formula	space group	functional	remark	highest-frequency Γ mode without LO–TO splitting [cm-1]
monoclinic GaHBr	C2/m	r²SCAN	without LO-TO splitting	4392